{"compound": "Ti2ZrNbSi8 (titanium zirconium niobium silicide)", "space_group": "Cm", "method": "DFT-r2SCAN", "mean Nb–neighbor distance (10 nearest neighbors) [angstrom]": 2.750, "mean Zr–neighbor distance (10 nearest neighbors) [angstrom]": 2.757}
{"compound": "Mo2NbTaTi2Si12", "space_group": "C2", "method": "DFT-PBEsol", "mean Nb–neighbor distance (10 nearest neighbors) [angstrom]": 2.662, "mean Ta–neighbor distance (10 nearest neighbors) [angstrom]": 2.665}
{"compound": "Ti2TaNbSi8 (titanium tantalum niobium silicide)", "space_group": "Pm", "method": "DFT-r2SCAN", "mean Nb–neighbor distance (10 nearest neighbors) [angstrom]": 2.699, "mean Ta–neighbor distance (10 nearest neighbors) [angstrom]": 2.698}
{"compound": "TiNbSi4", "space_group": "P21/m", "method": "DFT-r2SCAN", "mean Nb–neighbor distance (10 nearest neighbors) [angstrom]": 2.700}
{"compound": "TaNb2Ge6 (tantalum niobium germanide)", "space_group": "C222", "method": "DFT-r2SCAN", "mean Nb–neighbor distance (10 nearest neighbors) [angstrom]": 2.794}